Se5Ta2 in Pmmn, -1% biaxial strain in the (001) plane | r²SCAN+D3(BJ) | harmonic mean of the directional hole effective masses 0.693 m_e | strain-induced change in total energy 1.386 meV/atom | half-trace of the in-plane stress tensor (compression negative) -0.691 GPa
Ag2S3 in Immm | r2SCAN meta-GGA | calculated band-gap energy 0.00 eV
TiSiO4 in Cmmm, on the lattice of GeSiO4 | WC | calculated band-gap energy 1.00 eV
TiRhCoZn in F-43m | DFT-LDA | density of states within about 0.2 eV of the Fermi energy 0.210 states/eV per atom | ⟨vF⟩ 3.678 10⁵ m/s